First-principles data

orthorhombic SrCa₃Mn₃TiO₁₂ [Amm2] | r2SCAN+U shifted to the HSE06 gap | na(589 nm): 2.72 | index of refraction for b-polarized light (589 nm): 2.67 | n (E ∥ c, λ = 589 nm): 2.67